First-principles data

We ran r2SCAN on an O atom (neighbours Zn at 2.05 Å (which has 4 O), In at 2.13 Å (5 O), In at 2.18 Å (5 O), In at 2.27 Å (4 O); 2.99 Å from the defect) at an O vacancy (charge +1; the missing O was bonded to 3 In; nearest metals In at 2.1 Å, In at 2.2 Å, In at 2.3 Å, Zn at 2.9 Å and Ga at 3.4 Å) in amorphous InGaZnO4 (cooled at 3 K/ps) (remark: not checked against measurements; a learned potential made the glass; this form is never the stable one in HSE06) and found that its isotropic ¹⁷O hyperfine coupling is -120 MHz, its principal ¹⁷O hyperfine value (smallest in size) is -107 MHz, its principal ¹⁷O hyperfine value (middle in size) is -107 MHz and its principal ¹⁷O hyperfine value (largest in size) is -145 MHz.
We ran detailed balance with unit sticking on optB88-vdW//rev-vdW-DF2 on CH3CH2CH3 on Al/Ni-terminated NiAl(110) (remark: the same calculation in rev-vdW-DF2 missed its lab check on binding energies) and found that its log10 of the desorption rate constant in s⁻¹ (200 °C) is 11.6, its log10 of the desorption rate constant in s⁻¹ (300 °C) is 12.1 and its log10 of the desorption rate constant in s⁻¹ (400 °C) is 12.4.
We ran r2SCAN on w-Al0.67Sc0.33N with Be at 12.5% of the metal sites and charge-balancing vacancies at 4.17% of the N sites (fully relaxed Al26Sc16Be6N46 supercell, one special quasi-random structure) (remark: the same calculation in r2SCAN+rVV10 missed its lab check) and found that its optical permittivity perpendicular to c is 5.04 and its optical permittivity along c is 5.33.
When Na_i in alpha-quartz O2Si (M_tot = 1 μ_B at q = 0, M_tot = 0 μ_B at q = -1, metastable state at q = 0) is calculated with HSE06 (remark: one charge is never the lowest (negative U); such values missed their lab check), the emission width at 0 K (hole capture at charge -1) is 0.61 eV.
We ran r2SCAN-D4//PBE0-D3(BJ) on the gas-phase reaction BMe2(CF3) → BMe(CF3) + Me (remark: not checked against measurements) and found that its bond dissociation enthalpy at 298 K is 421.0 kJ/mol.
We ran vdW-DF2 on NF3 on a (2×2)-O overlayer at fcc hollows on Ir(111), θ_O = 1/4 ML (associative (non-dissociative) adsorption at 0.98 nm⁻²) (remark: at best metastable, as a reacted form is lower in r2SCAN+rVV10) and found that its shortest bond from adsorbate N to surface Ir is 1.97 Å.
When the reaction N-H* + Ru(EtCp)(NC4H4) → N-Ru(EtCp)* + pyrrole (Ru(EtCp)(NC4H4) = (ethylcyclopentadienyl)(pyrrolyl)ruthenium) at a full inhibitor layer of acetic acid (bound by AcOH + NH2* → C2H3O2* + NH3; 4.3 per nm²) on non-crystalline Si3N4 with 4.3 surface NH2 and 4.3 surface NH per square nanometer (1.16 nm² surface unit cell, gas-phase pressure of 10 Pa) is calculated with transition-state theory on HSE06-D3(BJ)//r2SCAN+rVV10 (remark: not checked against measurements; its edge-sharing tetrahedra may be unusually reactive; one patch of a glass that a learned potential made; the slab has a lower form; with estimated vibrations), the Arrhenius activation energy of the reaction from the adsorbed state (250 °C) is 2.29 eV, the log10 of the rate constant of the reaction from the adsorbed state in s⁻¹ (250 °C) is -9.8, the log10 of the reverse rate constant in s⁻¹ (250 °C) is 8.1, the Arrhenius activation energy of desorption of the gaseous product (250 °C) is 1.02 eV, the log10 of the rate constant of desorption of the gaseous product in s⁻¹ (250 °C) is 8.8 and the log10 of the reaction probability per collision (250 °C) is -20.2.
When HNEt2 adsorbed on bare CoSi2(111), ending in a Si-Co-Si trilayer (coverage 0.91 per nm², intact) is calculated with r2SCAN+rVV10 (remark: not checked against measurements), the adsorption energy (negative if bound) is -1.56 eV.